DFT results

HfO2 [Pca2_1], Al_Hf center, charge 0, spin 1/2, about C1 symmetry, nucleus: Hf with 7 O at 2.04 to 2.27 Å, 3.69 Å from the atom with the most spin by PBEsol on HSE06 geometries (remark: a lower, rearranged state exists; the electron may be partly the host's own) → site spin magnetisation (Voronoi-cell integration) -0.001 electrons
diamond cubic Si, Fe_i-B_Si complex, charge +1, spin 2, about Cs symmetry, nucleus: Si with 1 B at 2.10 Å and 3 Si at 2.39 Å, 4.27 Å from the atom with the most spin by PBEsol on HSE06 geometries → site spin magnetisation (Voronoi-cell integration) 0.029 electrons
beta-SiC, Si_i center, 3C polytype, charge +1, spin 1/2, about Cs symmetry, nucleus: Si with 4 C at 1.85 to 1.97 Å and 1 Si at 2.48 Å, 2.48 Å from the atom with the most spin, mean of 2 alike by DD-PBE0 on HSE06 geometries (remark: this charge is never the stable one; the state is in doubt) → site spin magnetisation (Voronoi-cell integration) 0.039 electrons
β-Si3N4 [P63/m], B on Si's site next to P on Si's site, charge +1, spin 1/2, about C1 symmetry, nucleus: P with 4 N at 1.65 to 1.67 Å, part of the defect, 4.1 Å from the atom with the most spin by r2SCAN on HSE06 geometries → site spin magnetisation (Voronoi-cell integration) -0.001 electrons